Calculated properties

Task: estimate the transition-state theory on r²SCAN+rVV10 result for H2 adsorbed on a full inhibitor layer of methanethiol (bound by MeSH → CH3S* + ½ H2; 8.1 per nm²) on clean tungsten (110) surface (at a gas pressure of 10 Pa, in a 1.48 nm² simulation cell) (remark: this method missed its lab check on layers' densities and losses).
Answer: log10 of the equilibrium fractional coverage by the intact molecule, ignoring reactions (250 °C) -8.0

Q: What does r²SCAN+rVV10 give for Si2Cl6 adsorbed on a full inhibitor layer of aniline (bound by aniline → C6H6N* + ½ H2; 4.5 per nm²) on TiN(100) (clean surface) (surface cell area 1.78 nm²) (remark: its electronic state is in doubt)?
A: The shortest distance from the molecule's Cl to an inhibitor's H is 2.83 Å, the height of the precursor's Si above the undisturbed layer's top heavy atom is 3.8 Å and the net Bader charge of the adsorbed molecule is 0.00 e.

Q: What does transition-state theory on rev-vdW-DF2//r²SCAN+rVV10 give for tricarbonyl(trimethylenemethane)ruthenium adsorbed on a full inhibitor layer of butanethiol (bound by BuSH → C4H9S* + ½ H2; 5.0 per nm²) on Mo(110), with half a layer of O in threefold hollows (2×1) (1.82 nm² cell, gas at 10 Pa) (remark: not checked against measurements; with estimated vibrations)?
A: The log10 of the equilibrium fractional coverage by the intact molecule, ignoring reactions (250 °C) is -9.9.

Task: estimate the transition-state theory on optB88-vdW//r²SCAN+rVV10 result for the reaction O-H* + CoCp(CO)2 → O-Co(CO)2* + CpH (CoCp(CO)2 = dicarbonyl(cyclopentadienyl)cobalt) at a full inhibitor layer of acetic acid (bound by AcOH + OH* → C2H3O2* + H2O; 3.4 per nm²) on amorphous SiO2 with 4.1 OH per 100 Å² of surface (at a gas pressure of 10 Pa, in a 1.45 nm² simulation cell) (remark: not checked against measurements; from a constrained structure, not a true saddle; one patch of a glass that a learned potential made; the slab has a lower form; with estimated vibrations).
Answer: log10 of the rate constant of the reaction from the adsorbed state in s⁻¹ (250 °C) -12.5